Calculated properties

Q: What does DFT-r2SCAN give for a Ga atom (bonded to 4 O; 3.67 Å from the defect) (the higher in shift of 2 such) at an O vacancy holding one H (charge +1; as H on metal; the missing O was bonded to 2 In, 1 Ga and 1 Zn; nearest metals Ga at 2.0 Å, In at 2.0 Å, In at 2.5 Å, Zn at 2.8 Å and Zn at 3.5 Å) in low-density a-InGaZnO4 (ρ = 4.75 g/cm³) (remark: not checked against measurements; a learned potential made the glass; without the cell's charged background, about 0.2 eV higher per unit of positive charge; with the core hole its sign may differ)?
A: The ΔE_B(Ga 1s, initial state) with respect to the pristine-film Ga average is 0.15 eV and the initial-state Ga 1s core-level binding energy shift relative to the same atom in the defect-free structure is 0.06 eV.